Calculated properties

crystal	space group	system	functional	wavenumber below which modes carry 50% of the heat in a polycrystal with 100 nm grains [cm-1]	wavenumber below which modes carry 90% of the heat in a polycrystal with 100 nm grains [cm-1]
ScWF6	R-3	at 300 K	r2SCAN+U	59	180
TaNbO$_{5}$	Cc	temperature: 600 K	r²SCAN	77	336
Ca$_{2}$ZrSnO$_{6}$	R3	temperature: 300 K	r²SCAN	98	264
CsYbS2	R-3m	at 300 K	r2SCAN+rVV10	64	106
CaHf(BO3)2	R-3	at 600 K	r²SCAN	78	252
AlGeSe$_{3}$	P$\bar{3}$1m	temperature: 600 K	r2SCAN+rVV10	51	93
LaYbS$_{3}$	Pnma	temperature: 300 K	r²SCAN	49	126
Fe2Se3S	Pm	at 300 K	r²SCAN	127	226
CaSbAsO6	P-31c	at 600 K	r²SCAN	99	300
BiIn$_{2}$S$_{4}$	P4/nnc	temperature: 300 K	r2SCAN+rVV10	45	120
Na$_{3}$BaSr$_{2}$Sb$_{3}$	Amm2	temperature: 600 K	r2SCAN+rVV10	46	85
CuAlGeS$_{4}$	I$\bar{4}$	temperature: 600 K	r²SCAN	57	90
Rb$_{2}$MgFeH$_{6}$	P$\bar{3}$m1	temperature: 300 K	r²SCAN	154	266
Ni2MnSnO6	R3	at 600 K	r2SCAN+U	97	221
Cd2SnGeAs4	I-4	at 600 K	r2SCAN+rVV10	39	103
Pr3UO6Cl3	P63/m	at 600 K	r²SCAN	50	437
Sr$_{2}$AlO$_{3}$F	P4/nmm	temperature: 300 K	r²SCAN	108	476
CdSnSbAs	Cc	temperature: 600 K	r2SCAN+rVV10	34	96
BaMgSn	Pnma	temperature: 300 K	r²SCAN	50	82
In6IrO12	R-3	at 300 K	r²SCAN	60	213
La$_{2}$Hf$_{2}$O$_{5}$S$_{2}$	I4/mmm	temperature: 300 K	r²SCAN	83	297
Ba4Mn3ZrO12	R-3m	at 300 K	r2SCAN+U	88	307
lithium magnesium nitride (LiMgN)	Pnma	temperature: 600 K	r²SCAN	154	351
CaBiO$_{3}$	R3	temperature: 300 K	r²SCAN	51	195
Cu2MgSiTeSe3	Cm	at 300 K	r²SCAN	42	105
Zn2TaN3	Cmc21	at 300 K	r²SCAN	85	171
Cs$_{2}$Li$_{2}$GeO$_{4}$	P$\bar{1}$	temperature: 300 K	r²SCAN	37	297
AgCu2SbS4	I-42m	at 300 K	r²SCAN	41	103
lanthanum fluoride selenide (LaSeF)	P6$_{3}$/mmc	temperature: 300 K	r²SCAN	81	136
Sr$_{3}$LaP$_{3}$	P2$_{1}$3	temperature: 300 K	r2SCAN+rVV10	44	122
kyawthuite (BiSbO4)	C2/c	at 600 K	r²SCAN	74	289
Mg$_{3}$Ta$_{2}$O$_{8}$	Cmce	temperature: 300 K	r²SCAN	74	244